Task: estimate the rev-vdW-DF2 result for the surface reaction CHCCHCCF2* → CCCHCCF2* + H* over θ-CuAl2(101) (Al/Cu termination) (remark: this method missed its lab check; the surface itself rearranges).
Answer: activation energy from the adsorbed reactant 1.28 eV and saddle-point energy with respect to the gaseous reactant -1.81 eV

Q: What does r2SCAN meta-GGA give for an O atom (bonded to 2 In and 1 Ga; 3.84 Å from the defect) at interstitial H (charge +1; as a hydroxyl; nearest metals Ga at 2.5 Å, In at 2.7 Å, In at 2.9 Å, Zn at 3.1 Å and Ga at 3.1 Å) in amorphous In-Ga-Zn-O (In:Ga:Zn = 2:3:1) (remark: such values missed their lab check; a learned potential made the glass)?
A: The ¹⁷O quadrupole coupling constant (C_Q) is 5.06 MHz and the electric field gradient asymmetry parameter is 0.22.

Q: What does RPBE//rev-vdW-DF2 give for the reaction Ru(CH2CHCH2)2(cod)* → Ru(CH2CHCH2)2* + cod* on Ru(0001) precovered with 10.1 H per nm² (1.59 nm² cell, cod: 1,5-cyclooctadiene) (remark: the search may have missed a lower arrangement of the layer; DFT didn't follow the whole path; the reactant is unbound in this method, so this means little)?
A: The activation energy from the adsorbed reactant is 2.05 eV.

Q: What does r2SCAN meta-GGA give for substitutional Ge on the Si site at a perfect screw dislocation in Si (Fd-3m) (Burgers vector 1/2⟨110⟩, line along ⟨110⟩, core structure: glide set, reconstructed with a double period, one defect per 15.4 Å of line)?
A: The nearest-neighbor distance of Ge in bulk, q = 0 is 2.39 Å, the Lowdin charge of Ge, bulk defect in charge state 0 is -0.08 e and the relaxation volume in the bulk, charge state 0 is 2.2 Å3.

Q: What does r²SCAN ΔSCF on r²SCAN+rVV10 geometries give for a C atom (bonded to H and 2 C; one of 3 alike) of intact adsorbed aniline on pristine hexagonal La2O3(0001) (coverage 0.83 per nm²) (remark: its lab check passed, but had no case like this; a little less sure, as it converged slowly)?
A: The C 1s BE (vs. E_vac of the adsorbate-free surface, one-point calibration to experiment) is 289.48 eV.

Q: What does transition-state theory on r²SCAN+rVV10 give for the reaction SiH3CH3(g) → SiH2CH3* + H* (dissociative adsorption; SiH2CH3 goes to the C atom and H to the Si atom) at two bonded surface atoms (bare Si and bare C) on 4H-SiC(11-20) with all other surface sites terminated by H (1.07 nm² cell) (remark: this method missed its lab check on barriers)?
A: The log10(r/s⁻¹) per free site from the gas at 1 Torr and 1100 °C is 2.5, the log10(r/s⁻¹) per free site from the gas at 1 Torr and 1350 °C is 2.5, the log10(r/s⁻¹) per free site from the gas at 1 Torr and 1600 °C is 2.4, the log10 of the first-order rate constant in s⁻¹ for barrier crossing from the adsorbed state at 1100 °C is 10.5, the log10 of the first-order rate constant in s⁻¹ for barrier crossing from the adsorbed state at 1350 °C is 10.7 and the log10 of the first-order rate constant in s⁻¹ for barrier crossing from the adsorbed state at 1600 °C is 10.8.

Q: What does r2SCAN meta-GGA give for the recoil ejection of AlF from the surface of AlN(0001), with NH2 on three in four of the top Al atoms and NH3 on the rest, then modified (NH2 replaced by F: 1.0 per nm²) (kick along the outward normal to the group AlF as a whole, which has 3 Al-N bonds to the surface and whose Al lies 2.52 Å below the highest atom, 1.00 nm² cell at 0 K) (remark: not checked against measurements)?
A: The E_removal (neutral AlF to infinite separation, unrelaxed) is 9.94 eV.

Task: estimate the r²SCAN+rVV10 result for the reaction Si-O + HF → Si-F + H-O of one molecule with one Si-O bond in amorphous CaMgSi2O6 (at one 1.67 Å bond picked as typical, with the attacked Si bonded to 4 O, and the leaving O to 2 Si and 1 Ca at angles of 88° and 111° to the bond) (remark: not checked against measurements; a learned potential made the glass; other bonds change too; the search is unsure in glasses with a metal).
Answer: E(pre-reaction complex) − E(empty glass) − E(free molecule) -0.77 eV

Q: What does a mean-field microkinetic model on rev-vdW-DF2 (worse than guessing on published processes) give for the thermal ALD process for Ti5Si3 with TiF4 as the first precursor and Si2H6 as the second reactant on Si- and Ti-co-terminated Ti5Si3(0001) (doses: 10 Pa for 2 s then 100 Pa for 10 s, with 5 s purges) (remark: this model missed its lab check; some by-products' volatility is assumed; no growth of Ti5Si3, with solid TiF3 favoured; that may be false, as this functional puts deposition too far uphill)?
A: The net Si deposition per ALD cycle at 100 °C is 0.00 atoms/nm² and the net Ti deposition per ALD cycle at 100 °C is 0.00 atoms/nm².

Task: estimate the HISS result for interstitial O near the interfaces of the Hf0.5Zr0.5O2/SiO2 stack on Si(001) (1.5 Å into the amorphous SiO2 from interface 2, the first interface of SiO2 with Hf0.5Zr0.5O2, bonded to 1 O + 1 Si at charge 0, bonded to 2 Si at charge -2, Fermi level at the VBM of Si, against O2 molecules) (remark: one site in one model; not checked against measurements).
Answer: ΔEf, charge state 0 1.31 eV

Task: estimate the r²SCAN on HSE06 geometries result for Tc_Si in β-Si3N4 (charge -2, spin 1/2, about C1 symmetry, nucleus: N with 2 Si at 1.64 Å and 1 Tc at 2.05 Å, 2.05 Å from the atom with the most spin) (remark: in a test radical the isotropic part was over 25% off the all-electron value).
Answer: ¹⁴N isotropic hyperfine coupling constant 1.96 MHz and ¹⁴N anisotropic hyperfine constant b (A∥ = a + 2b) 2.65 MHz

Task: estimate the r2SCAN meta-GGA result for an O vacancy with added F near the interface of SiO2 on Si0.75Ge0.25(110) strained to Si (0.3 Å into the amorphous SiO2 from interface 1) (remark: one site in one model; not checked against measurements).
Answer: dissociation energy for release of a free F atom, defect charge q = 0 in both initial and final states 4.08 eV, Eb vs. free F atom (EF = EV of Si0.75Ge0.25, positive when bound) 4.45 eV, energy cost of removing the bound F as a free atom with EF at mid-gap of Si0.75Ge0.25 4.17 eV and binding energy with respect to free atomic fluorine for a Fermi level at the Si0.75Ge0.25 conduction-band edge (positive means favourable) 4.23 eV

Q: What does r2SCAN meta-GGA give for CoAl (Pm-3m) (in compression along [111], other stresses relaxed) (remark: past the first instability in r2SCAN)?
A: The true compressive stress at 18% compression is 152.9 GPa, the true compressive stress at 20% compression is 184.4 GPa, the true compressive stress at 22% compression is 220.0 GPa, the true compressive stress at 24% compression is 258.9 GPa, the true compressive stress at 26% compression is 302.3 GPa and the true compressive stress at 28% compression is 352.8 GPa.

Q: What does r2SCAN meta-GGA give for a Ga atom (bonded to 4 O; 2.76 Å from the defect) at interstitial H (charge -1; as a hydroxyl; nearest metals Zn at 2.3 Å, Zn at 2.7 Å, Zn at 2.7 Å, Ga at 2.8 Å and In at 2.8 Å) in amorphous In-Ga-Zn-O (In:Ga:Zn = 1:1:4) (remark: such values missed their lab check; a learned potential made the glass; metals trap two of the electrons, and in HSE06 such forms are almost never as stable as charge +1; includes a lasting rearrangement of the glass; the sign means little, as η is near 1)?
A: The gallium-71 quadrupolar coupling C_Q is -5.8 MHz and the electric field gradient asymmetry parameter is 0.97.

Q: What does LAK on r²SCAN geometries give for a Zn atom (bonded to 4 O; 3.70 Å from the defect) at interstitial H (charge -1; as a hydroxyl; nearest metals Ga at 2.3 Å, Ga at 2.6 Å, Ga at 2.7 Å, Zn at 3.0 Å and Ga at 3.2 Å) in amorphous GaZnO_x (Ga/Zn = 5/1) (remark: such values missed their lab check; a learned potential made the glass; metals trap two of the electrons; includes a lasting rearrangement of the glass)?
A: The C_Q (e²qQ/h) of ⁶⁷Zn is -20.0 MHz.

Task: estimate the r²SCAN ΔSCF on HSE06 geometries result for an N atom (bonded to 2 Si at 1.66 to 1.67 Å with an angle of 128°; 2.5 Å from the defect's centre; 0.3 Å into the amorphous Si3N4 from the interface) at interstitial H (charge -1; 0.8 Å into the Si from the interface) in a stack of Si(001)–Si3N4 interface (remark: atoms' shifts narrowly missed their lab check; one small model of the interface).
Answer: N 1s binding energy shift relative to the average inside the defect-free amorphous Si3N4 -2.45 eV